DFT results

[r2SCAN+U and HSE06] FeScIn2O6 (R3) (remark: signs depend on the cell's orientation): piezoelectric charge constant (d11) = -0.4 pC/N, piezoelectric charge constant (d14) = -0.1 pC/N, piezoelectric charge constant (d15) = -5.1 pC/N, piezoelectric charge constant (d22) = -1.1 pC/N, piezoelectric charge constant (d31) = 0.9 pC/N, piezoelectric charge constant (d33) = -5.6 pC/N
[r2SCAN+U and HSE06] Sn2FeZnO6 (P1) (remark: signs depend on the cell's orientation): piezoelectric charge constant (d21) = -0.6 pC/N, piezoelectric charge constant (d22) = 0.9 pC/N, piezoelectric charge constant (d23) = -0.2 pC/N, piezoelectric charge constant (d24) = -19.0 pC/N, piezoelectric charge constant (d25) = -9.1 pC/N, piezoelectric charge constant (d26) = -3.8 pC/N
[r2SCAN meta-GGA] lithium strontium orthosilicate (P3121) (remark: signs depend on the cell's orientation): piezoelectric charge constant (d11) = 1.7 pC/N, piezoelectric charge constant (d14) = -1.0 pC/N
[r2SCAN+U and HSE06] nickelaustinite (CaNiAsO5H) (remark: signs depend on the cell's orientation): piezoelectric charge constant (d14) = -0.9 pC/N, piezoelectric charge constant (d25) = 0.7 pC/N, piezoelectric charge constant (d36) = -1.3 pC/N